DFT results

CaPd12Sn3 [P4/mmm] was studied in r²SCAN, where its bare Drude plasma energy equals 2.61 eV, its minimum unscreened ħω_p over polarizations equals 2.27 eV, its −ε′/ε″ (633 nm) equals 0.25, its opaque-surface solar absorptance α_sol equals 37 %, its visible light transmission (VLT) through a 10 nm film equals 18 % and its hyperbolic bandwidth equals 0.00 eV.
Within r²SCAN, Ti4Rh3Zn [P4/mmm] is found to have a bare Drude plasma energy of 3.77 eV, a minimum unscreened ħω_p over polarizations of 3.44 eV, a lowest plasmon frequency of 12.09 eV, an opaque-surface solar absorptance α_sol of 42 %, a visible light transmission (VLT) through a 10 nm film of 23 % and a hyperbolic bandwidth of 0.00 eV.